Computed values

| Formula | Space group | Case | Method | Remark | Result |
|---|---|---|---|---|---|
| SrLaCoH6 | F-43m | neutral Co vacancy, 36-atom cell | DFT (PBEsol) | - | density of states within about 0.4 eV of the Fermi energy 0.291 states/eV per atom; largest on-site spin moment 0.000 Bohr magnetons |
| LaCu6In6 intermetallic | C2/m | substitutional Ni impurity at the Cu site (Ni(Cu)) (site 1 of 2), sublattice concentration 1/12 | BLYP | - | density of states within about 0.4 eV of the Fermi energy 0.307 states/eV per atom |
| A15 Nb3Al | Pm-3n | substitutional Sb impurity at the Al site (Sb(Al)), sublattice concentration 1/8 | DFT (PBEsol) | - | density of states within about 0.4 eV of the Fermi energy 1.221 states/eV per atom |
| Sc6Sb2As3Te | C2/m | neutral Sb-site vacancy (V(Sb)), 36 atoms/cell | HSE12s | - | density of states within about 0.4 eV of the Fermi energy 0.288 states/eV per atom |
| Au | Im-3m | Ni on a lattice site (Ni(Au)), x_Ni = 3.12% | DFT (PBEsol) | - | density of states within about 0.4 eV of the Fermi energy 0.349 states/eV per atom |
| CaAg2Zn2 intermetallic | I4/mmm | - | hybrid DFT (HSE06) | - | density of states within about 0.4 eV of the Fermi energy 0.367 states/eV per atom |
| ordered CuIn1.5Ga0.5 | P-4m2 | neutral antisite In on the Ga sublattice (In(Ga)), 24 atoms/cell | DFT (r2SCAN) | - | density of states within about 0.4 eV of the Fermi energy 0.296 states/eV per atom |
| Ba2PtCuSb2 | P-6m2 | Ge substituting for Sb (next to 3 Pt), 1 in 8 | hybrid DFT (HSE06) | - | density of states within about 0.4 eV of the Fermi energy 0.280 states/eV per atom |
| ordered Zr0.375Ti0.625N | R-3m | substitutional C impurity at the N site (C(N)) (site 3 of 4), x_C = 4.17% | DFT (PBEsol) | - | density of states within about 0.4 eV of the Fermi energy 0.370 states/eV per atom |
| Sc2SbBi | Pbcm | - | N12 | - | density of states within about 0.4 eV of the Fermi energy 0.336 states/eV per atom |
| titanium gold hydride (Ti3AuH3) | Pm-3n | substitutional Ga impurity at the Au site (Ga(Au)), sublattice concentration 1/4 | DFT (PBEsol) | - | density of states within about 0.4 eV of the Fermi energy 0.577 states/eV per atom |
| nickel gallium oxide (NiGa2O4) | I4_1/amd | - | DFT (PBEsol) | - | density of states within about 0.4 eV of the Fermi energy 0.438 states/eV per atom; spin polarisation in the vicinity of the Fermi level -99.95 %; largest on-site spin moment 1.491 Bohr magnetons |
| LaIrSiN | P4/nmm | Al substituting for Si, 1 in 8 | DFT (r2SCAN) | - | density of states within about 0.4 eV of the Fermi energy 0.320 states/eV per atom |
| Co2AuSn intermetallic | Pmmm | subjected to +1% equibiaxial strain parallel to (100), a {110} plane of the underlying tetragonal lattice | HISS | doubtful: it relaxed to a cell whose proportions differ from the given one's by over 8% | density of states within about 0.4 eV of the Fermi energy 0.227 states/eV per atom; spin polarisation in the vicinity of the Fermi level -3.76 %; largest on-site spin moment 2.006 Bohr magnetons |
| La4IrSe2S | P2/m | - | HSEsol | - | density of states within about 0.4 eV of the Fermi energy 0.465 states/eV per atom |
| Sc3Pt2Ag3 intermetallic | P31m | neutral Ag-site vacancy (V(Ag)), 24 atoms/cell | r2SCAN+SOC | - | density of states within about 0.4 eV of the Fermi energy 0.590 states/eV per atom |